Calculated properties

freestanding (011)-oriented ZrO2 thin film 6 cation layers thick, cut from the ferroelectric orthorhombic Pca2_1 phase, polarized along c, with OH⁻ and H⁺ bound to the positive and negative surfaces respectively, each at a coverage of 1 per 38 Å²
functional: PBEsol on r²SCAN+rVV10 geometries
remark: not checked against measurements; the bare film is only metastable
E_ads per charge pair put on the faces of the bare film by taking up H2O (negative if favourable): -2.889 eV

T-phase (P42/nmc) Hf0.5Zr0.5O2 (001) film with 6 layers of metal ions and vacuum on both sides, Miller indices referred to a 3.6 × 3.6 × 5.2 Å cell, alternating Hf and Zr planes, 1 HCl adsorbed per 26 Å² cell on each surface
functional: LDA on r²SCAN+rVV10 geometries
remark: not checked against measurements; the film left that phase as it relaxed, and what it became depends on the search; the bare film is only metastable
energy of adsorption on the initially bare film, per HCl (negative when energetically favoured): -2.312 eV